DFT results

- N_O in amorphous In-Ga-Zn-O (In:Ga:Zn = 2:1:3), O site, first shell in the undefected cell: 2 Zn at 1.98, 2.08 Å + 2 In at 2.17, 2.22 Å: r2SCAN (remark: a learned potential made the glass; not checked against measurements, and a related check on crystals missed; a single hole may be bound too weakly; one site in one model) effective correlation energy U 0.49 eV
- Ir(111)-(2×2)-O (θ = 1/4, fcc sites), Si atom (bonded to 3 H and N; one of 3 alike) of intact adsorbed trisilylamine, coverage = 0.98/nm2: r2SCAN on r2SCAN+rVV10 geometries (remark: at best metastable, as a reacted form is lower) Bader charge of Si (ground state) 2.68 e, Bader charge of Si (with the core hole, counting its charge) 1.85 e, adsorbate's gain of Bader electrons with the core hole (which overstates the charge transfer) 0.45
- low-density amorphous InGaZnO4 (5.24 g/cm³), O atom (bonded to 2 In and 1 Zn; 3.41 Å from the defect) at an O vacancy holding one H (charge -1; as H on metal; the missing O was bonded to 1 In, 1 Ga and 1 Zn; nearest metals In at 1.5 Å, Ga at 1.7 Å, Zn at 1.9 Å, Zn at 3.4 Å and Zn at 3.4 Å): r2SCAN (remark: not checked against measurements; a learned potential made the glass; metals trap two of the electrons, and in HSE06 such forms are almost never as stable as charge +1; without the cell's charged background, about 0.2 eV higher per unit of positive charge; with the core hole its sign may differ) initial-state O 1s binding-energy shift (relative to its element's mean in the defect-free film) -0.36 eV, initial-state O 1s binding-energy shift (relative to the same atom without the defect) -0.10 eV
- molecular O2 trapped interstitially in an amorphous In/Ga/Zn oxide, In:Ga:Zn = 2:3:1, next to a cavity, relaxed structure at charge 0: triplet O2 bound to In through one O at 2.53 Å, second O not metal-bound: HISS (remark: a learned potential made the glass; not checked against measurements, and a related check on crystals missed; one site in one model) transition level below conduction band (0/-2) 1.17 eV, transition level below conduction band (0/-1) 1.46 eV, transition level below conduction band (-1/-2) 0.88 eV
- TiN(111) bearing a full monolayer of O on the next N sites, one third of them capped with H, vs. amorphous HfO2 at 6.7 OH/nm², initial uptake of MoO2Cl2 after the inhibitor acetylacetone (enol) (100 Pa; a layer with a one-molecule gap in each cell wherever it stays), P_prec = 10 Pa: transition-state theory on r2SCAN+rVV10 (no better than guessing on published processes) (remark: this method missed its lab check on sticking probabilities; first steps on ideal surfaces, not a film's selectivity; one patch of a glass that a learned potential made; the limits are for a further step that takes 1 s or no time; this approach missed its lab check on selectivity; uptake on HfO2 is rough; uptake on oxidised TiN is rough) lower limit of log10 of the uptake rate on oxidised TiN over that on HfO2 (250 °C) -1.5, lower limit of log10 of the uptake rate on oxidised TiN over that on HfO2 (400 °C) -2.1, upper limit of log10 of the uptake rate on oxidised TiN over that on HfO2 (250 °C) 0.0, upper limit of log10 of the uptake rate on oxidised TiN over that on HfO2 (400 °C) 0.1
- scission of surface-bound CCCCC into surface-bound CCCC and a carbon adatom on the Al/Co termination of CoAl(110): harmonic transition-state theory on RPBE//rev-vdW-DF2 log10 of the forward rate constant in s⁻¹ (200 °C) -2.9, log10 of the forward rate constant in s⁻¹ (300 °C) -0.1, log10 of the forward rate constant in s⁻¹ (400 °C) 1.9, log10 of the backward rate constant in s⁻¹ (300 °C, per site at unit coverages) -1.5
- In-substituted wurtzite GaN (4.17% cation-site substitution), unstressed, disorder represented by a single Ga46In2N48 quasirandom cell: HSE06 (remark: this method missed its lab check) computed band gap (counting any defect levels) 3.1 eV
- amorphous In-Ga-Zn oxide (In:Ga:Zn = 1:3:2), O atom (bonded to 2 Ga and 2 Zn; 2.79 Å from the defect) at an O vacancy holding two H (charge +2; as one H on metal and a hydroxyl; the missing O was bonded to 1 Ga and 3 Zn; nearest metals Ga at 1.7 Å, Zn at 2.1 Å, Zn at 2.2 Å, Zn at 2.7 Å and Ga at 3.0 Å): r2SCAN (remark: not checked against measurements; a learned potential made the glass; includes a lasting rearrangement of the glass; without the cell's charged background, about 0.2 eV higher per unit of positive charge; with the core hole its sign may differ) initial-state O 1s binding-energy shift (relative to its element's mean in the defect-free film) 0.13 eV, initial-state O 1s binding-energy shift (relative to the same atom without the defect) 0.08 eV
- •N=Si2 center near the Si3N4 interface with polar GaN surfaces, 1.8 Å into the amorphous Si3N4 from interface 2, the N face, (000-1), of GaN against Si3N4, total charge 0, reaction: among the atoms of N• + H2, a step that breaks N-H and N-H and forms N-H: r2SCAN (remark: one path at one site in one model; not checked against measurements) reaction energy from separated reactants to separated products 0.01 eV
- pristine W(110), acetylacetone (enol) adsorbed, A = 1.13 nm² per cell: transition-state theory on rev-vdW-DF2//r2SCAN+rVV10 (remark: this method missed its lab check on desorption) Arrhenius activation energy of molecular desorption (250 °C) 2.63 eV, log10 of the rate constant of molecular desorption in s⁻¹ (150 °C) -10.7, log10 of the rate constant of molecular desorption in s⁻¹ (250 °C) -4.7, log10 of the rate constant of molecular desorption in s⁻¹ (350 °C) -0.6, log10 of the rate constant of molecular desorption in s⁻¹ (450 °C) 2.3
- the transition state in the aqueous cleavage of the Ge-Ge bond of GeH(GeH3)2-GeH3 (a cluster model of germanium) by HF, 3 further explicit waters, etchant at 1 mol/L, direct path with no adduct; at this point: Ge-F forms, Ge-Ge breaks and 4 H transfers: ωB97M-V/SMD//B3LYP-D4 Ge-Ge Wiberg bond order (bond to the leaving group) 0.07, intrinsic atomic orbital charge on the central Ge 0.56 e, intrinsic atomic orbital charge on the leaving Ge -0.26 e, Ge-F Wiberg bond order (forming bond) 0.52
- α-cristobalite SiO2(101) with 4.9 Si-CH3 per nm², etch step (*O)3Si(CH3) + H2O(g) → (*O)3Si(OH) + CH4(g) (H2O replacing CH3), simulation cell of 1.63 nm²: transition-state theory on HSE06-D3(BJ)//r2SCAN+rVV10 (remark: r2SCAN+rVV10 missed its lab check on barriers) log10 of the rate of crossing the barrier in s⁻¹ (from the gas at 1 Torr, per free site, 25 °C) -32.2, log10 of the rate of crossing the barrier in s⁻¹ (from the gas at 1 Torr, per free site, 250 °C) -17.6, log10 of the rate of crossing the barrier in s⁻¹ (from the gas at 1 Torr, per free site, 600 °C) -9.7, log10 of the rate constant of crossing the barrier in s⁻¹ (from the adsorbed state, 25 °C) -26.6, log10 of the rate constant of crossing the barrier in s⁻¹ (from the adsorbed state, 250 °C) -10.2, log10 of the rate constant of crossing the barrier in s⁻¹ (from the adsorbed state, 600 °C) -1.5